Calculated properties

Q: What does PBEsol give for MgLa4Cu (P4/mmm)?
A: The cell volume per atom is 28.6 A^3/atom.

Q: What does PBEsol give for Ta3Nb2Au (P4/mmm)?
A: The average DOS within approximately ±0.4 eV of the Fermi level is 0.953 states/eV per atom.

Task: estimate the HSE06 result for Ag1 Au1 Cs2 F6 (I4/mmm) (remark: doubtful: two programs disagree under PBEsol).
Answer: calculated E_gap 2.02 eV

Task: estimate the HISS result for a (001)-oriented antiferroelectric sodium cyanide surface (9.7 Å slab).
Answer: calculated smallest valence-to-conduction band gap at the same k-point 6.998 eV

Q: What does PBEsol give for B2 Ir1 La2 N2 Rh1 (P-4m2)?
A: The average DOS within approximately ±0.2 eV of the Fermi level is 0.234 states/eV per atom, the G_VRH is 77.66 GPa, the Young's modulus (Voigt–Reuss–Hill average) is 205.0 GPa, the elastic tensor component C11 is 259.8 GPa, the elastic tensor component C12 is 154.3 GPa and the elastic tensor component C13 is 139.6 GPa.

Task: estimate the PBEsol result for a (110)-oriented Co1 Ni4 Pt5 surface (P4/mmm) (7.6 Å slab).
Answer: surface energy 2.45 J/m2

Task: estimate the r2SCAN result for zinc substituting for silver (Zn_Ag) in Ag1 Ga1 La6 (C2/m) (1 of 4 replaced) (remark: doubtful: it relaxed to a cell whose proportions differ from the given one's by over 8%).
Answer: average DOS within approximately ±0.4 eV of the Fermi level 0.947 states/eV per atom

Task: estimate the WC result for gallium substituting for boron (Ga_B) in B1 Pd2 (Pnnm) (1 of 8 replaced).
Answer: average DOS within approximately ±0.4 eV of the Fermi level 0.273 states/eV per atom

Q: What does r2SCAN give for a neutral In vacancy in Mg2NbIn (P4/mmm) (32-atom cell)?
A: The average DOS within approximately ±0.4 eV of the Fermi level is 0.444 states/eV per atom.

Q: What does HSE06 give for Pb3 Se4 Sn1 (I4/mmm)?
A: The calculated E_gap is 0.17 eV.

Task: estimate the HSEsol result for a 2D form of Hf1 S3 Se3 Sn2 (R3) (3 monolayers).
Answer: calculated E_gap 0.84 eV

Q: What does WC give for gallium substituting for nickel (Ga_Ni) in nickel monosilicide (Pmmn) (1 of 16 replaced)?
A: The average DOS within approximately ±0.4 eV of the Fermi level is 0.355 states/eV per atom.

Task: estimate the r2SCAN result for a neutral In vacancy (site 1 of 3) in In3NAsSb (Cm) (36-atom cell) (remark: doubtful: the result may have an error that comes from the set-up or the analysis).
Answer: average outward displacement of the defect's nearest neighbors -0.140 angstrom

Q: What does r2SCAN give for Pb3 Se2 Sn1 Te2 (Fmm2) (remark: doubtful: the gap is so narrow that the bands may be inverted)?
A: The me* is 0.19 m₀.

Q: What does r2SCAN give for a neutral In vacancy (next to 2 In and 10 Ti) in Ti5In3 (Cmmm) (32-atom cell, In-rich)?
A: The formation energy is 2.99 eV.

Task: estimate the r2SCAN+SOC result for a (110)-oriented Ir3 Ru1 surface (P4/mmm) (5.7 Å slab) (remark: doubtful).
Answer: average DOS within approximately ±0.2 eV of the Fermi level 1.188 states/eV per atom